First-principles data

At the r2SCAN+rVV10 level, HfCp(NMe2)3 adsorbed on hydroxylated anatase TiO2(001), with 4.7 terminal OH per nm² (associative (non-dissociative) adsorption at 0.78 nm⁻²) (remark: the real surface's reconstruction is left out; at best metastable, as a reacted form is lower in r2SCAN+rVV10) shows a d_min(N_ads-Ti_surf) of 2.23 Å, a largest Δd(Hf-N) on adsorption of 0.161 Å, a largest Δd(Hf-C) on adsorption of -0.071 Å and a largest Δd(C-N) on adsorption of 0.033 Å.
At the r2SCAN with semicore states level, an O atom (bonded to 2 In and 1 Zn at 1.97 to 2.06 Å) in low-density amorphous structure of InGaZnO₄ at 5.24 grams per cubic centimetre (defect-free, melt-quenched sample 2) (remark: such values missed their lab check; a learned potential made the glass) shows a C_Q(¹⁷O) of 4.98 MHz.
At the r2SCAN level, an O atom (bonded to 1 In, 1 Ga and 1 Zn; 3.81 Å from the defect) at an O vacancy holding two H (charge 0; as two H on metals; the missing O was bonded to 1 In, 2 Ga and 1 Zn; nearest metals Ga at 1.8 Å, Ga at 2.1 Å, In at 2.1 Å, Zn at 2.6 Å and Zn at 3.6 Å) in amorphous In-Ga-Zn-O (In:Ga:Zn = 1:2:1) (remark: such values missed their lab check; a learned potential made the glass; the sign means little, as η is near 1) shows a C_Q(¹⁷O) of 4.21 MHz and an asymmetry η_Q of the quadrupole coupling tensor of 0.99.
At the ωB97M-V//ωB97X-D3(BJ) level, the gas-phase dissociation CFCl2⁻ → CCl2⁻ + F (remark: not checked against measurements) shows a fragmentation energy at 0 K of 4.69 eV.
According to TASK, interstitial H at the interface between SiO₂ and Si₀.₇₅Ge₀.₂₅(001) strained to the Si lattice (depth 6.8 Å in Si₀.₇₅Ge₀.₂₅ from interface 2, 1 Ge + 1 Si neighbours for q = +1, 1 Si for q = -1) (remark: one site in one model; a metastable level in HSE06; its depth differs with its charge; the same calculation in HSE06 missed its lab check) has a (0/-1) charge transition level above the VBM of Si₀.₇₅Ge₀.₂₅ of 0.25 eV.
At the PBEsol level, cobalt aluminide [Pm3̄m] (remark: not checked against measurements) shows an area-normalised bulk conductance in the ballistic limit ([110] direction, 300 K) of 0.436 ×10¹⁵ S/m².
At the r2SCAN level, Mg on the Ce site (Mg_Ce) in ceria (CeO₂) (remark: the spin is unsure) shows a number of unpaired electrons in the +3 charge state of 1, a number of unpaired electrons in the +2 charge state of 0.0, a number of unpaired electrons in the +1 charge state of 1, a number of unpaired electrons in the 0 charge state of 0.0 and a number of unpaired electrons in the -2 charge state of 0.0.
According to HSE06 on r2SCAN geometries, an O atom (neighbours Ga at 1.79 Å (which has 4 O), Zn at 1.86 Å (4 O), Zn at 1.95 Å (3 O); 2.41 Å from the defect) at an O vacancy holding two H (charge 0; as two H on metals; the missing O was bonded to 1 In, 1 Ga and 2 Zn; nearest metals In at 1.9 Å, Zn at 2.4 Å, Zn at 2.4 Å, Ga at 2.7 Å and Zn at 3.4 Å) in amorphous In-Ga-Zn-O (In:Ga:Zn = 1:1:2) (remark: such values missed their lab check; a learned potential made the glass; includes a lasting rearrangement of the glass) has a C_Q(¹⁷O) of 5.46 MHz and an asymmetry η_Q of the quadrupole coupling tensor of 0.50.
At the RPBE level, Si_Ru at the Σ5 (310)[001] STGB of CsCl-type RuAl (solute concentration at the boundary of 1 atom/0.84 nm²) (remark: not checked against measurements) shows a ΔE_seg for the lowest-energy segregation site, bulk RuAl substitutional reference (negative = attractive) of -1.63 eV.
According to rev-vdW-DF2, atomic H on acac-precovered Ru(0001) (1.9 acac/nm²) (1.59 nm² cell, acac: acetylacetonate) has a Bader charge on the adsorbate (net) of -0.27 e, an adsorption-induced work function change of 0.02 eV and an ω_max of the adsorbate (harmonic) of 1115 cm^-1.
According to r2SCAN+rVV10, B₂H₆ on hydroxylated monoclinic ZrO₂(1̄11) with 4.5 bridging OH per nm² (associative (non-dissociative) adsorption at 0.75 nm⁻²) (remark: not checked against measurements; at best metastable, as a reacted form is lower in r2SCAN+rVV10) has an E_slab+ads − E_slab − E_ads,free of -0.54 eV.
According to LAK on r2SCAN geometries, an O atom (bonded to 1 In, 2 Ga and 1 Zn; 2.90 Å from the defect) at an O vacancy (charge +2; the missing O was bonded to 2 In, 1 Ga and 1 Zn; nearest metals Zn at 2.5 Å, In at 2.8 Å, Ga at 2.8 Å, In at 3.3 Å and In at 3.5 Å) in amorphous In-Ga-Zn oxide (In:Ga:Zn = 3:2:1) (remark: such values missed their lab check; a learned potential made the glass; includes a lasting rearrangement of the glass) has a C_Q(¹⁷O) of 0.90 MHz.
At the transition-state theory on HSE06-D3(BJ)//r2SCAN+rVV10 level, the reaction Si3H8(g) → SiH(SiH3)2* + H* (dissociative adsorption) at the two atoms of one dimer (bare Ge and bare Ge) on unpassivated, adsorbate-free Si(001) surface, 2×1 (periodic surface cell, 2.36 nm²) (remark: r2SCAN+rVV10 missed its lab check on barriers) shows a log rate (base 10, s⁻¹ per free site) with the gas at 1 Torr as the initial state, at 400 °C of 3.3, a log rate (base 10, s⁻¹ per free site) with the gas at 1 Torr as the initial state, at 600 °C of 2.6, a log rate (base 10, s⁻¹ per free site) with the gas at 1 Torr as the initial state, at 800 °C of 2.2, a log rate (base 10, s⁻¹ per free site) with the gas at 1 Torr as the initial state, at 1000 °C of 1.9, a log10 of the rate coefficient in s⁻¹ for crossing the barrier out of the adsorbed state at 400 °C of 7.7 and a log10 of the rate coefficient in s⁻¹ for crossing the barrier out of the adsorbed state at 600 °C of 8.6.
At the rev-vdW-DF2//r2SCAN+rVV10 level, the etch step *Rh + *Br → RhBr(g) (the Rh is an adatom, and takes Br from the terrace) on Rh(111) with 1.0 Br per nm² on its terrace (0.99 nm² cell) (remark: not checked against measurements; its electronic state is in doubt; r2SCAN+rVV10's magnetism here may be an artefact; the open-shell product is less sure) shows an effective barrier including desorption, defined as the largest rise from any state to a later state of 4.48 eV.
At the ωB97M-V//PBE0-D3(BJ) level, the gas-phase reaction Al(iPr)Cl2 → AlCl2 + iPr (remark: not checked against measurements) shows a bond strength as the dissociation enthalpy at T = 298 K of 313.7 kJ/mol, a ΔG_r at 298 K and 1 bar of 260 kJ/mol, a ΔG_r at 500 K and 1 bar of 223 kJ/mol and a ΔG_r at 700 K and 1 bar of 186 kJ/mol.
According to DD-PBE0 on r2SCAN+rVV10 geometries, a (110) superlattice of rutile TiO2 and ZrO2 (1 and 1 cation planes in turn, stress-free, space group Pc) (remark: not checked against measurements) has a calculated band-gap energy of 4.0 eV.
At the HSE06 ΔSCF level, an O atom (bonded to 1 Si at 1.59 Å and 1 Hf at 1.99 Å with an angle of 140°; 2.5 Å into the amorphous SiO2 from the SiO2/HfO2 interface nearest the channel's lower face) in a stack of La-incorporated HfO₂/SiO₂ on Si(001) (remark: atoms' shifts narrowly missed their lab check; one small model of the interface) shows an O 1s binding energy shift with respect to the average peak position within the amorphous SiO₂ on the upper surface of the channel of -1.73 eV.
According to LDA, tellurium-doped HfO₂ in the polar Pca2_1 phase, Te on 12.5% of cation sites (zero stress, single Hf₂₈Te₄O₆₄ SQS, homogeneous polarization switching via the tetragonal phase) (remark: the same calculation in r2SCAN+rVV10 missed its lab check; the tetragonal structure is distorted; real films switch at far lower fields) has a forward intrinsic coercive field (maximum-slope estimate from the switching path) of 35.8 MV/cm and a backward-switching intrinsic E_c, from the steepest gradient of the energy–polarization path of 25.2 MV/cm.
According to PBEsol ΔSCF on r2SCAN geometries, a Ta atom (bonded to 6 N at 2.16 to 2.37 Å; 4.4 Å into the electrode from the electrode's outer plane) in a stack of amorphous HfO₂ sandwiched between TaN(001) electrodes (remark: atoms' shifts narrowly missed their lab check; one small model of the interface) has a Ta 4f core-level shift relative to the free TaF₅ molecule (solid BE from E_F, molecular BE from E_vac) of -11.35 eV, a Ta 4f core-level shift relative to the mean binding energy inside the electrode of -0.02 eV, an initial-state (IS) term of the Ta 4f core-level shift (CLS) with the mean line inside the electrode set to zero of -0.02 eV and a Ta 4f ΔBE (screening contribution, vs. electrode-interior average) of 0.00 eV.
At the r2SCAN+rVV10 level, the etch step (*CH2)2(*O)SiF + HF(g) + HF(g) → (*CH2)(*O)SiF2 + *CH3 + HF(g) (HF breaking the Si-C back bond, with a second HF as the proton's relay; CH2 in place of two of the site's O neighbours) on α-cristobalite SiO₂(101) with 4.9 single Si-OH groups per nm² (1.63 nm^2 surface supercell) (remark: this method missed its lab check on barriers) shows an activation barrier relative to the adsorbed state of 2.50 eV, a TS energy relative to separated reactants of 1.24 eV and a reverse activation energy from the adsorbed products of 2.74 eV.
At the harmonic transition-state theory on r2SCAN+rVV10//rev-vdW-DF2 level, the SiBr* + H* -> HBr* + Si* step on the Mo(321) slab (remark: the same calculation in rev-vdW-DF2 missed its lab check on barriers; probably too high; only an estimate, as no saddle converged) shows a log10 k_fwd (s⁻¹ per site, unit coverages) at 200 °C of -9.4, a log10 k_fwd (s⁻¹ per site, unit coverages) at 300 °C of -5.2, a log10 k_fwd (s⁻¹ per site, unit coverages) at 400 °C of -2.3 and a lg(k_rev/s⁻¹) at 300 °C, site-normalised, unit coverages of -0.1.
At the LAK on r2SCAN geometries level, an O atom (bonded to 1 In and 3 Zn; 2.58 Å from the defect) at interstitial H (charge -1; as H on metal; nearest metals Zn at 1.7 Å, In at 1.9 Å, In at 2.9 Å, Zn at 3.1 Å and In at 3.5 Å) in amorphous In-Ga-Zn oxide (In:Ga:Zn = 5:1:3) (remark: such values missed their lab check; a learned potential made the glass; usually not the lowest form at this charge; includes a lasting rearrangement of the glass) shows a C_Q(¹⁷O) of -2.72 MHz.
According to scalar-relativistic r2SCAN, an isolated pair of neutral Al and Cl atoms (lowest electronic state found, spin-unrestricted) has a S² expectation value at an internuclear distance of 1.5 Å of 0.00, a S² expectation value at an internuclear distance of 1.6 Å of 0.00 and a S² expectation value at an internuclear distance of 1.8 Å of 0.00.
At the LAK on r2SCAN geometries level, an O atom (bonded to 2 Ga and 2 Zn; 3.96 Å from the defect) at an O vacancy holding one H (charge -1; as H on metal; the missing O was bonded to 1 In, 1 Ga and 2 Zn; nearest metals Zn at 1.4 Å, Ga at 1.6 Å, Zn at 2.3 Å, In at 2.4 Å and Ga at 3.4 Å) in amorphous In-Ga-Zn-O (In:Ga:Zn = 1:3:2) (remark: such values missed their lab check; a learned potential made the glass; it may ionize in a larger cell; metals trap two of the electrons, and in HSE06 such forms are almost never as stable as charge +1) shows a C_Q(¹⁷O) of 1.25 MHz.
According to PBE0-D3(BJ)//ωB97X-D3(BJ), the gas-phase dissociative electron attachment e⁻ + Ru(CO)3(NCMe) → Ru(CO)2(NCMe)⁻ + CO (NCMe: acetonitrile) (remark: not checked against measurements) has a thermodynamic threshold energy at 0 K of 0.84 eV.
According to ωB97X-D3(BJ), gaseous CuMe2⁻ (singlet, anion of: dimethylcopper) has a q_Hirshfeld(Cu) of 0.10 e and a Hirshfeld partial charge on each Me ligand of -0.55 e.
At the HSE06 on r2SCAN geometries level, an O atom (bonded to 3 In and 1 Ga; 3.08 Å from the defect) at an O vacancy holding one H (charge -1; as H on metal; the missing O was bonded to 2 In, 1 Ga and 1 Zn; nearest metals Ga at 1.9 Å, Zn at 1.9 Å, In at 2.1 Å, In at 2.3 Å and In at 3.7 Å) in amorphous In-Ga-Zn-O (In:Ga:Zn = 3:1:2) (remark: such values missed their lab check; a learned potential made the glass; metals trap two of the electrons, and in HSE06 such forms are almost never as stable as charge +1; the sign means little, as η is near 1) shows a C_Q(¹⁷O) of 3.29 MHz.
According to LAK on r2SCAN geometries, 3C-SiC (F-43m) with Te on 0.926% of the C sites (4.5×10²⁰ cm⁻³) (periodic array of neutral dopants, at the undoped r2SCAN lattice, no spin-orbit coupling) (remark: the same calculation in HSE06 missed its lab check) has a calculated doping-induced band gap change between the host-like band edges of -0.132 eV.
According to rev-vdW-DF2, Al_6 cluster on the clean α-Al₂O₃(0001) surface (putative global minimum, unreacted with the surface) (remark: the same calculation in r2SCAN+rVV10 missed its lab check; a cluster changed between flat and heaped in this method; the flat form isn't level) has an E_b/n relative to isolated adatoms (positive = attractive) of 0.39 eV, an adatom detachment energy (one atom, final state an isolated adatom) of 0.47 eV, a per-atom energy with the bulk metal as zero of 0.33 eV, an energy released per atom on forming the adsorbed cluster from free gas-phase atoms (positive if exothermic) of 3.02 eV, a ΔE of fission into supported clusters of size 4 and 2 of 1.16 eV and a ΔE of fission into supported clusters of size 3 and 3 of 1.22 eV.
According to r2SCAN with half a core hole, an O atom (neighbours Ga at 1.86 Å (which has 4 O), Zn at 1.96 Å (4 O), In at 2.15 Å (5 O), Zn at 2.29 Å (4 O); 2.83 Å from the defect) at an O vacancy (charge +2; the missing O was bonded to 1 In, 1 Ga and 2 Zn; nearest metals In at 2.2 Å, Zn at 2.6 Å, Zn at 2.8 Å, Ga at 2.9 Å and Zn at 3.0 Å) in amorphous In-Ga-Zn oxide (In:Ga:Zn = 5:1:6) (remark: such values missed their lab check; a learned potential made the glass; the structure isn't a minimum in HSE06) has a ΔE_onset (O K-edge XAS, relative to the same atom without the defect) of -1.02 eV and a shift in the center of gravity of the O K-edge absorption relative to the same atom without the defect of -0.04 eV.
According to B2GP-PLYP-D3(BJ)//ωB97X-D3(BJ), the gas-phase ion-pair formation e⁻ + Ni(EtCp)F → NiF⁻ + EtCp⁺ + e⁻ (remark: not checked against measurements; a ground state's spin is unsure) has a thermodynamic threshold energy at 0 K of 9.98 eV.
At the LAK + Boltzmann transport with a constant mean free path level, Sc₃Ni₄Si₄ [Immm] (r2SCAN-optimized geometry with lattice parameters a < b < c) (remark: the same calculation in r2SCAN missed its lab check; a component's sign depends on the scattering that is assumed) shows an ordinary Hall effect (OHE) coefficient in a weak a-axis magnetic field at 295 K (negative for electrons) of 6.40 ×10⁻¹⁰ m³/C, a 295 K ordinary Hall coeff. (low field, B along b, − for electrons, + for holes) of 4.40 ×10⁻¹⁰ m³/C, an ordinary weak-field Hall coefficient at 295 K with the field along the c axis (negative for electron-like carriers) of -2.55 ×10⁻¹⁰ m³/C and a 295 K ordinary Hall coeff. (low field, avg. over directions, − for electrons, + for holes) of 2.75 ×10⁻¹⁰ m³/C.